Calculated properties

formula	case	functional	remark	result
self-trapped holes (a peroxide at charge +2) in amorphous Ga-Zn oxide (Ga:Zn = 1:5)	within a few Å of an O site at E_V, original bond distances 1.89 Å (Ga–O) and 2.02/2.08/2.16 Å (Zn–O)	DD-PBE0	a learned potential made the glass; not checked against measurements, and a related check on crystals missed; a single hole may be bound too weakly; one site in one model; includes a lasting rearrangement of the glass; a lower form of another sort isn't counted	correlation energy U -1.85 eV
amorphous indium gallium zinc oxide with an atomic ratio of In:Ga:Zn = 3:1:1	O atom (bonded to 2 In and 2 Zn; 2.97 Å from the defect) at an O vacancy holding one H (charge +1; as H on metal; the missing O was bonded to 3 In and 1 Zn; nearest metals In at 2.1 Å, In at 2.2 Å, Zn at 2.6 Å, In at 2.7 Å and Zn at 2.9 Å)	LAK on r2SCAN geometries	such values missed their lab check; a learned potential made the glass	¹⁷O quadrupolar coupling constant C_Q 3.14 MHz